formula	symmetry	functional	result
AcPtGeO6	P312	r²SCAN	theoretical insulating-spin bandgap 2.89 eV
Cu(HSeO₃)₂·2H₂O	P2₁/c	r²SCAN+rVV10	valence band DOS mass 9.0 m_0; effective valence band density of states (300 K) 6.8e+20 cm⁻³; E(VB) − E(VB−1) in the spin channel of the valence-band maximum 0.01 eV
Ca₂MnO₃Cl	P4/nmm	HSE06	magnitude of the largest Mn magnetic moment within atomic spheres 3.15 μB; magnitude of the largest O magnetic moment within atomic spheres 0.13 μB
Ca₂PtAu₃Ga₄ intermetallic	P-4m2	r²SCAN	average Bader volume per Ca atom 14.2 Å³; average Bader volume per Pt atom 24.7 Å³; average Bader volume per Au atom 26.9 Å³; average Bader volume per Ga atom 16.1 Å³
Y₂RhIrIn₄ intermetallic	Amm2	r²SCAN	In 5s electron count per atom (filled states) 1.1; normalized first moment of the occupied In 5s projected density of states about EF -6.15 eV; In 5p electron count per atom (filled states) 2.2; normalized first moment of the occupied In 5p projected density of states about EF -3.02 eV
ordered Rb₀.₅Li₀.₅AlCl₄	R-3	r²SCAN+rVV10 shifted to the HSE06 gap	n∞ 1.66; optical permittivity ε_opt 2.77; index of refraction at 589 nm 1.68; birefringence Δn at long wavelengths 0.007; optical birefringence at 589 nm 0.008; Vd 52
ScMg2Al	Cmcm	r²SCAN	L* value 82; redness (a*) 0.00; CIELAB yellow-blue coordinate b* 6; CIELAB chroma C* 6
IrAgB	Fdd2	r²SCAN	Drude plasma energy ħΩ_p 3.03 eV; vF,rms 5.30 ×10⁵ m/s; ρ·λ 30.6 ×10⁻¹⁶ Ω m²; min. plasma freq. 2.44 eV; ħω_p (max) 3.49 eV; resistivity–mean free path product along the best axis 24.0 ×10⁻¹⁶ Ω m²
CoRhAs (cobalt rhodium arsenide)	F-43m	r²SCAN	unscreened Drude plasma energy 4.90 eV; lowest plasmon energy ħω_pl 21.20 eV; LSPR quality factor −ε′/ε″ (λ = 633 nm) 0.29; solar absorptance of an opaque sample 40 %; visible light transmittance of a 10 nm film 24 %; interband ε2 averaged over 800–2500 nm 27
Na₃Y₂RhO₆ (sodium yttrium rhodium oxide)	C2/m	r²SCAN	energy above the convex hull 49 meV/atom; E_coh per atom 5.27 eV per atom; calculated density 4.87 g/cm3
La6BiSb3Te2	C2/m	r²SCAN+rVV10	V/N 34.7 Å3/atom
IrPtZn6	Fmmm	r²SCAN	iridium 5d density of states at the Fermi energy per eV per iridium atom 0.48; platinum 5d density of states at the Fermi energy per eV per platinum atom 0.18; zinc 3d density of states at the Fermi energy per eV per zinc atom 0.010